{"formula": "ScHf3Al12", "sg": "P4mm", "case": "Ga-for-Al substitution (GaAl) (site 7 of 8), 1 in 24", "xc": "PBE", "substitution energy [eV]": 0.04}